First-principles data

Within DFT (PBE), chlorine on the oxygen site (next to 2 Si) in HfSiO₄ (hafnium silicate) in #65 (dopant: Cl, 6.25%) is found to have a unit-cell parameter a of 6.324 angstrom, a cell parameter along the b axis of 6.866 angstrom, a c-axis length of 3.034 angstrom and an atomic volume change ΔΩ/Ω_0 of 5.345 %.